Y6Cu2Zn (Immm) / r2SCAN / magnetisation: 0.016 T / spin polarisation at Fermi level: 7 %
La5MnOs3O16 (P-1) / r2SCAN+U / mean Bader charge (La): 2.20 e / mean Bader charge (Mn): 1.57 e / mean Bader charge (Os): 2.21 e / mean Bader charge (O): -1.20 e